Within r²SCAN, the (110) surface of V4W3Mn (P4/mmm) (8.5 Å film) is found to have a density of states within about 0.2 eV of the Fermi level of 0.794 states/eV per atom.